Simulation summary

Calculations on Sr4CuRh2O9 (C2) with r²SCAN yield a ΔEf of -2.06 eV/atom.

Calculations on La₂ZnSnO₆ (R3̄, rhombohedral) with r²SCAN yield a ΔEf of -2.76 eV/atom.

Calculations on Pd₃Zn₄ (Immm, orthorhombic) with r²SCAN yield a ΔEf of -0.52 eV/atom.

Calculations on Nb₆PtGa (Pm3̄, cubic) with r²SCAN yield a ΔEf of -0.35 eV/atom.

With r2SCAN+rVV10, we obtain for Fr2CaAt4 (I4/mmm) a ΔEf of -1.55 eV/atom.

Calculations on HfNi₂Zn₃ (P6/mmm, hexagonal) with r²SCAN yield a ΔEf of -0.32 eV/atom.

Calculations on Au4GaSn2Sb (P2/m) with r²SCAN yield a ΔEf of -0.07 eV/atom.

Calculations on Hf₂Ni₃Zn₂ (R3̄m, rhombohedral) with r²SCAN yield a ΔEf of -0.37 eV/atom.

With r²SCAN, we obtain for PdIn₈Sn₂ (C2/m, monoclinic) a ΔEf of -0.08 eV/atom.

Calculations on Rb₂Ba₂IrO₆ (C2/m, monoclinic) with r²SCAN yield a ΔEf of -1.81 eV/atom.

With r²SCAN, we obtain for Sc3Cu2Zn3 (P-62m) a ΔEf of -0.29 eV/atom.

Calculations on Pb₂AlUS₆ (P2₁/c, monoclinic) with r²SCAN yield a ΔEf of -1.09 eV/atom.